In the lab, OSr (Fm-3m) shows a shear modulus of 60.7 GPa (240 K, Hill average of single-crystal elastic constants) and a Young's modulus of 142.3 GPa (300 K, Hill average of single-crystal elastic constants). OSr (P6$_3$/mmc) was studied in r2SCAN, where its shear modulus (VRH average) equals 25.86 GPa, its Hill Young's modulus E$_H$ equals 69.61 GPa, its elastic stiffness c11 equals 98.68 GPa, its elastic stiffness c12 equals 79.39 GPa and its elastic stiffness c13 equals 40.17 GPa.